1. bare Ru(0001), H2O adsorbed on a full inhibitor layer of trimethylamine (bound by NMe3 → C3H8N* + ½ H2; 3.2 per nm²), 1.57 nm² cell, gas at 10 Pa: transition-state theory on optB88-vdW//r2SCAN+rVV10 (remark: r2SCAN+rVV10 missed its lab check on layers' densities and losses; includes a rearrangement of the surface) log10 of the equilibrium fractional coverage by the intact molecule, ignoring reactions (250 °C) -5.8
2. bare W(110) surface, tetrakis(dimethylamido)zirconium adsorbed on a full inhibitor layer of aniline (bound by aniline → C6H6N* + ½ H2; 2.7 per nm²), less one molecule per cell,, surface cell area 1.48 nm², p = 10 Pa: transition-state theory on optB88-vdW//r2SCAN+rVV10 (remark: not checked against measurements; its electronic state is in doubt; with estimated vibrations) log10 of the equilibrium fractional coverage by the intact molecule, ignoring reactions (250 °C) -5.0